Calculations on Nb2Ir2InSb (space group I-42d) with r²SCAN yield a quadrupole coupling size (Ir) of 128 MHz and a highest NQR line (Ir) of 71.3 MHz.
With r²SCAN, we obtain for Th2AuSi3 (space group P-6m2) a quadrupole coupling size (Au) of 389 MHz and a highest NQR line (Au) of 195 MHz.
Calculations on CsHgAsSe3 (space group P2_1/c) with r2SCAN+rVV10 yield a quadrupole coupling size (Hg) of 425 MHz and a highest NQR line (Hg) of 213 MHz.
With r²SCAN, we obtain for CaAg3Au (space group I4mm) a quadrupole coupling size (Au) of 394 MHz and a highest NQR line (Au) of 197 MHz.
Calculations on BaAuIn6 (space group P4/mmm) with r²SCAN yield a quadrupole coupling size (Au) of 58.7 MHz and a highest NQR line (Au) of 29.3 MHz.
Calculations on CaIr2B2 (space group Fddd) with r²SCAN yield a quadrupole coupling size (Ir) of 668 MHz and a highest NQR line (Ir) of 335 MHz.
Calculations on MoNi8Ir2 (space group P-1) with r²SCAN yield a quadrupole coupling size (Ir) of 107 MHz and a highest NQR line (Ir) of 55.8 MHz.
Calculations on RbIrO4 (space group C2/c) with r²SCAN yield a quadrupole coupling size (Ir) of 108 MHz and a highest NQR line (Ir) of 56.0 MHz.
With r²SCAN, we obtain for MnNiIrGa (space group I-4m2) a quadrupole coupling size (Ga) of 0.319 MHz and a highest NQR line (Ga) of 0.160 MHz.
Calculations on Hf2Pd6Au (space group C2/m) with r²SCAN yield a quadrupole coupling size (Au) of 321 MHz and a highest NQR line (Au) of 161 MHz.
With r²SCAN, we obtain for YZrRuIr (space group P4mm) a quadrupole coupling size (Ir) of 186 MHz and a highest NQR line (Ir) of 93.0 MHz.
Calculations on ScIr3Si7 (space group R-3c) with r²SCAN yield a quadrupole coupling size (Ir) of 198 MHz and a highest NQR line (Ir) of 105 MHz.
With r²SCAN, we obtain for LiIrPt2 (space group Cmmm) a quadrupole coupling size (Ir) of 107 MHz, a highest NQR line (Ir) of 55.3 MHz, a field gradient Vzz (Pt) of 10.4 ×10²¹ V/m² and a field gradient's asymmetry (Pt) of 0.24.
With r2SCAN+rVV10, we obtain for Ba2BiSbSe5 (space group Cmc2_1) a quadrupole coupling size (Sb) of 108 MHz and a highest NQR line (Sb) of 32.3 MHz.
Calculations on LaY3Mg2 (space group P4/mmm) with r²SCAN yield a quadrupole coupling size (Mg) of 0.254 MHz and a highest NQR line (Mg) of 0.076 MHz.
Calculations on In2Ir2O7 (space group Fd-3m) with r²SCAN yield a quadrupole coupling size (Ir) of 165 MHz and a highest NQR line (Ir) of 82.5 MHz.
Calculations on YPt6B2 (space group P6/mmm) with r²SCAN yield a quadrupole coupling size (B) of 0.114 MHz and a highest NQR line (B) of 0.057 MHz.
With r2SCAN+rVV10, we obtain for LaAuBi (space group R-3m) a quadrupole coupling size (Au) of 28.4 MHz and a highest NQR line (Au) of 14.2 MHz.
Calculations on V4CuAuC2 (space group P-6m2) with r²SCAN yield a quadrupole coupling size (Au) of 247 MHz, a highest NQR line (Au) of 123 MHz and a field gradient Vzz (C) of 0.05 ×10²¹ V/m².
Calculations on RaYAuSe3 (space group Cmcm) with r2SCAN+rVV10 yield a quadrupole coupling size (Au) of 110 MHz and a highest NQR line (Au) of 60.1 MHz.
Calculations on KThPt2Sb2 (space group P-3m1) with r2SCAN+rVV10 yield a quadrupole coupling size (Th) of 294 MHz, a highest NQR line (Th) of 88.2 MHz, a field gradient Vzz (Pt) of 38.0 ×10²¹ V/m² and a field gradient's asymmetry (Pt) of 0.00.
Calculations on La2Ir2Ge (space group C2/c) with r²SCAN yield a quadrupole coupling size (Ir) of 762 MHz, a highest NQR line (Ir) of 413 MHz and a field gradient's asymmetry (Ge) of 0.19.
Calculations on Ba3Ir4Ge4 (space group I-43m) with r²SCAN yield a quadrupole coupling size (Ir) of 52.4 MHz and a highest NQR line (Ir) of 26.2 MHz.
With r²SCAN, we obtain for Ba2Ag4AuZn3 (space group P-4m2) a quadrupole coupling size (Au) of 160 MHz and a highest NQR line (Au) of 80.1 MHz.
Calculations on LaIrSn (space group Pnma) with r²SCAN yield a quadrupole coupling size (Ir) of 605 MHz and a highest NQR line (Ir) of 304 MHz.
With r²SCAN, we obtain for La2Ni3IrGa4 (space group P-4m2) a quadrupole coupling size (Ir) of 226 MHz and a highest NQR line (Ir) of 113 MHz.
With r²SCAN, we obtain for Mg3AuAl3Ge2 (space group P-62m) a quadrupole coupling size (Au) of 56.4 MHz and a highest NQR line (Au) of 28.2 MHz.
With r2SCAN+rVV10, we obtain for Rb3KAu2As2 (space group Pm) a quadrupole coupling size (Au) of 683 MHz and a highest NQR line (Au) of 342 MHz.
With r²SCAN, we obtain for Ni2AuIn (space group P4/mmm) a quadrupole coupling size (Au) of 149 MHz and a highest NQR line (Au) of 74.6 MHz.
With r²SCAN, we obtain for La3Au2In3 (space group P-62m) a quadrupole coupling size (Au) of 275 MHz and a highest NQR line (Au) of 137 MHz.
With r²SCAN, we obtain for Y10Mg3Ru (space group P63/mmc) a quadrupole coupling size (Ru) of 113 MHz and a highest NQR line (Ru) of 33.9 MHz.
With r²SCAN, we obtain for CuAuO2 (space group I4122) a quadrupole coupling size (Au) of 338 MHz and a highest NQR line (Au) of 173 MHz.